Calculated properties

NaCl-type mercury sulfide
functional: r²SCAN+D4
remark: doubtful: it includes the strain energy of another functional's geometry
heat of formation: -0.11 eV/atom
expt.: HgS (P3121): formation enthalpy = -58.2 kJ/mol (298 K, red form)